Simulation summary

BaSr2Ga (P4mm) / WC / density of states within about 0.2 eV of the Fermi energy 0.852 states/eV per atom / mean Fermi velocity ⟨vF⟩ 2.941 10⁵ m/s
intermetallic Nb6TaZn (I4/mmm, No. 139) / PBEsol (remark: doubtful) / e-ph resistivity at 300 K (I ∥ ab) 60.28 micro-ohm cm / c-axis resistivity due to electron-phonon scattering at 300 K 97.76 micro-ohm cm / λ 1.407 / electronic mean free path at T = 300 K 1.341 nm
Cu2GaAlTe2Se2 (C2) / MACE-MPA-0 (machine-learned potential) / formation energy from the elements -0.4 eV per atom
Na2CdHfSe2Te2 (Fmm2, No. 42) / HSE06 / volume 35 Å^3/atom
ordered CdS0.5Se0.25Te0.25 (I-4, No. 82) / r2SCAN (remark: without LO-TO splitting) / ω_max(Γ) 271 1/cm
intermetallic In3Pt2 (C2/m, No. 12) / HSEsol / volume 20 Å^3/atom
intermetallic La2ZnGa (P4/mmm, No. 123) / HSE06 (remark: doubtful: it includes the strain energy of another functional's geometry) / formation energy from the elements -0.5 eV per atom
Tl2Ga3P3S3 (Pm, No. 6) / PBEsol+D3 / average electron effective mass 0.10 mₑ
Sc3ZrSb2 (P-4m2) / PBEsol / density of states within about 0.2 eV of the Fermi energy 0.864 states/eV per atom / G_Hill 40.92 GPa / Hill-averaged Young's modulus 105.9 GPa / elastic stiffness constant C11 119.9 GPa / elastic stiffness constant C12 64.75 GPa / elastic stiffness constant C13 58.36 GPa
indium gallium germanide InGa2Ge (Pmmm, No. 47) / HSE06 (remark: doubtful: the k-mesh, or the interpolation on it, may be too coarse) / density of states within about 0.2 eV of the Fermi energy 0.393 states/eV per atom / mean Fermi velocity ⟨vF⟩ 8.909 10⁵ m/s
cesium barium platinum oxide Cs2BaPtO4 (I-4m2, No. 119) / HSE06 / formation energy from the elements -1.2 eV per atom
tin selenide Sn2Se (P63/mmc, No. 194) / vdW-DF3-opt1 / volume 26 Å^3/atom